[rev-vdW-DF2//r2SCAN+rVV10] solid CaO in Fm-3m, etch reaction CaO(s) + 2 HCl(g) + 2 NH3(g) → CaCl2(NH3)2(g) + H2O(g) (remark: only r2SCAN+rVV10 has a lab check's verdict): overall energy of reaction per atom etched = -1.05 eV
[DD-r2SCAN] wurtzite GaN in P63mc, As on N's site next to a vacancy of N, net spin 1 μB at charge +2 and 0 μB at charge +1 (remark: one charge is never the lowest (negative U); such values missed their lab check): ΔE_rel at q = +2, initial geometry q = +1 = 0.65 eV, Huang–Rhys factor in charge state +2, starting from the geometry of charge state +1 = 26, effective harmonic phonon energy of the q = +2 potential energy curve in the +2/+1 configuration coordinate diagram = 21 meV, ΔE_rel at q = +1, initial geometry q = +2 = 0.83 eV, Huang–Rhys factor in charge state +1, starting from the geometry of charge state +2 = 29, effective harmonic phonon energy of the q = +1 potential energy curve in the +2/+1 configuration coordinate diagram = 25 meV
[B3LYP-D4/C-PCM] transition state 2 of the Si(OH)3-NHSi(OH)3 + H2F3⁻ reaction in water (Si-N cleavage, silicon nitride cluster model), 3 further explicit waters, etchant at 1 mol/L, associative path; at this point: Si-N breaks and H transfer: Si-N bond distance (bond to the leaving group) = 2.758 angstrom, imaginary frequency magnitude = 71 cm^-1
[B3LYP-D4/C-PCM] aqueous reaction in which H2O2 oxidizes the germanium cluster model Ge(GeH3)(OH)2-H at its Ge–H bond, 3 additional explicit water molecules, 1 M etchant, stepwise oxidation (remark: this method missed its lab check; ωB97M-V's barriers for Ge and SiGe are far above those from measured etch rates): rise in G at 25 °C evaluated between the same two points as the ωB97M-V barrier = 127.6 kJ/mol